Ca<sub>2</sub>MgCu<sub>3</sub>Sn<sub>4</sub> in C222, #21 by DFT-LDA => electronic DOS in a window of about ±0.4 eV centered on the Fermi energy 0.368 states/eV per atom
YAuBi2 in P4/mmm, neutral Au-on-Bi antisite, 32-atom cell by r²SCAN => electronic DOS in a window of about ±0.4 eV centered on the Fermi energy 0.424 states/eV per atom